Simulation summary

amorphous Sn53Zn47 oxide
functional: r2SCAN+rVV10
remark: a learned potential made the glass; this method failed its lab check; its conductivities tend to be low
κ$_{AF}$(100 K): 0.453 W/mK
κ$_{AF}$(150 K): 0.594 W/mK
κ$_{AF}$(200 K): 0.689 W/mK
κ$_{AF}$(250 K): 0.755 W/mK
κ$_{AF}$(400 K): 0.856 W/mK
κ$_{AF}$(500 K): 0.886 W/mK

amorphous Si51Sr30Zr19 oxynitride with 19% N
functional: r2SCAN+rVV10
remark: a learned potential made the glass; this method failed its lab check; its conductivities tend to be low
κ$_{AF}$(600 K): 0.762 W/mK

amorphous Ta–Si–Ge–O (22 at.% Ta, 5.3 at.% Si, 2.4 at.% Ge and 70.3 at.% O)
functional: r2SCAN+rVV10
remark: a learned potential made the glass; this method failed its lab check; its conductivities tend to be low
κ$_{AF}$(100 K): 0.335 W/mK
κ$_{AF}$(150 K): 0.442 W/mK
κ$_{AF}$(200 K): 0.517 W/mK
κ$_{AF}$(250 K): 0.573 W/mK
κ$_{AF}$(400 K): 0.675 W/mK
κ$_{AF}$(500 K): 0.711 W/mK

amorphous Si–Na–Al–O (21.9 at.% Si, 12.1 at.% Na, 6.5 at.% Al and 59.5 at.% O)
functional: r2SCAN+rVV10
remark: a learned potential made the glass; this method failed its lab check; its conductivities tend to be low
κ$_{AF}$(600 K): 0.998 W/mK